{"compound": "migration of Ti atoms along the symmetric Σ7 [-111] tilt grain boundary on the (321) plane in fcc Al", "method": "DFT (PBEsol)", "remark": "the same calculation in r2SCAN missed its lab check; metastable, as the host can rebuild around the defect", "activation energy including any defect formation (along [-111]) [eV]": 1.51, "activation energy including any defect formation (along [1-45]) [eV]": 1.51, "activation energy in the easiest direction minus the bulk's [eV]": -0.75, "activation energy in the easiest direction minus the bulk's, plus the segregation energy [eV]": -0.75}
{"compound": "water attack that cleaves the Ti–N bond of the oxidized titanium nitride surface model TiF3-NHTi(OH)3 in an aqueous medium", "system": "3 further explicit waters, in pure water, hydrolysis", "method": "ωB97M-V/SMD//B3LYP-D4", "remark": "this method missed its lab check; includes the metal's uptake of water; the metal may hold too few waters; forms with a further bridge, which can be much lower, were left out", "electronic energy of the reactant complex relative to the separated reactants [kJ/mol]": -163.4, "electronic energy of the transition state relative to the separated reactants (Ti-N breaks) [kJ/mol]": -121.3, "electronic energy of the product complex relative to the separated reactants [kJ/mol]": -212.5}
{"compound": "monoclinic HfO2(001) after amination, with bridge-bonded NH2 at 3.8 nm⁻² and bridge-bonded OH at 3.8 nm⁻²", "system": "O atom (bonded to 2 H, and to Hf of the surface; donating an H bond to O) of intact adsorbed H2O, coverage 0.95 per nm²", "method": "r2SCAN+rVV10", "remark": "the surface is metastable, as it has a lower form; at best metastable, as a reacted form is lower", "shortest bond length O-H [Å]": 0.96, "longest bond length O-H [Å]": 0.99, "bond length O-Hf (to the surface) [Å]": 2.41, "hydrogen-bond length from H to its acceptor (donated to O) [Å]": 1.83, "height above the adsorbate-free surface's top heavy atom [Å]": 0.8}
{"compound": "amorphous In-Ga-Zn oxide (In:Ga:Zn = 1:4:1)", "system": "Ga atom (bonded to 4 O at 1.84 to 1.88 Å), defect-free, quenched sample 4", "method": "r2SCAN meta-GGA", "remark": "such values missed their lab check; a learned potential made the glass", "quadrupole coupling C_Q of ⁷¹Ga [MHz]": -15.5, "field-gradient asymmetry η": 0.65}
{"compound": "4H-SiC", "space_group": "P63mc", "system": "Re on C's site, 4H polytype, quasi-cubic (k) C site, charge +3, Re relaxed off the site, no free-carrier scattering, 1e20 defects/cm³", "method": "r2SCAN + T-matrix and Boltzmann transport", "remark": "this method missed its lab check on dopants that give free carriers; the defect's scattering is probably a little low", "lattice thermal conductivity at 300 K (perpendicular to c) [W/(m K)]": 100, "lattice thermal conductivity at 300 K (along c) [W/(m K)]": 93.2}
{"compound": "the reaction Al(CH3)3* → Al(CH3)2* + CH3* on Al/Ir-terminated IrAl(110) precovered with 9.8 F per nm²", "system": "1.02 nm² cell", "method": "rev-vdW-DF2", "remark": "this method missed its lab check on clean surfaces' barriers; the layer has a lower arrangement that the search missed; the surface itself rearranges; the layer rearranges into a higher form than its reference, and a lower one may exist; the search may have missed a lower arrangement of the layer; may include a further rebuilding of the surface; an earlier saddle may be higher", "energy of the transition state relative to the gas-phase reactant [eV]": -2.41}
{"compound": "amorphous In-Zn-O with In:Zn = 5:1", "system": "In atom (bonded to 5 O; 2.83 Å from the defect) at interstitial H (charge +1; as a hydroxyl; nearest metals Zn at 2.4 Å, In at 2.6 Å, Zn at 2.7 Å, In at 2.7 Å and In at 2.8 Å)", "method": "HSE06 on r2SCAN geometries", "remark": "such values missed their lab check, which had only other elements; a learned potential made the glass", "quadrupole coupling C_Q of ¹¹⁵In [MHz]": 315}
{"compound": "rhombohedral indium gallium zinc oxide", "space_group": "#160", "system": "Ir_{Zn}, ordered model, charge +3, no free-carrier scattering, 1e20 defects/cm³, averaged over directions", "method": "PBEsol (partly with r2SCAN force constants) + T-matrix and Boltzmann transport", "remark": "the same calculation in r2SCAN missed its lab check on dopants that give free carriers; the defect's scattering is probably a little low; the real, disordered material conducts heat much less well", "lattice thermal conductivity at 200 K [W/(m K)]": 23.5, "lattice thermal conductivity at 400 K [W/(m K)]": 11.7, "lattice thermal conductivity at 600 K [W/(m K)]": 8.00}